hexagonal La$_2$O$_3$, Cu atom occupying a La lattice site, charge +2, spin 1, about C1 symmetry, nucleus: La with 7 O at 2.34 to 2.81 Å, 2.72 Å from the atom with the most spin, mean of 2 alike by r2SCAN on HSE06 geometries (remark: a lower, rearranged state exists; the isotropic part lacks core polarization) → isotropic part of the ¹³⁹La hyperfine tensor -6.66 MHz, b(¹³⁹La) (A∥ = a$_{iso}$ + 2b) -0.65 MHz